{"formula": "lithium–oxygen defect pair in the Al₆Ga₃₀N₃₆ lattice", "xc": "HSE06 level and multiphonon plus radiative capture, with detailed balance", "deep-level transient spectroscopy (DLTS) peak temperature [K]": 450}
{"formula": "Zn–P in Ga30In6N36", "xc": "HSE06 level and multiphonon plus radiative capture, with detailed balance", "deep-level transient spectroscopy (DLTS) peak temperature [K]": 487}
{"formula": "Al₆Ga₃₀N₃₆ doped with barium", "xc": "HSE06 level and multiphonon plus radiative capture, with detailed balance", "deep-level transient spectroscopy (DLTS) peak temperature [K]": 720}
{"formula": "Al₈Ga₂₈N₃₆ doped with magnesium", "xc": "HSE06 level and multiphonon plus radiative capture, with detailed balance", "deep-level transient spectroscopy (DLTS) peak temperature [K]": 162}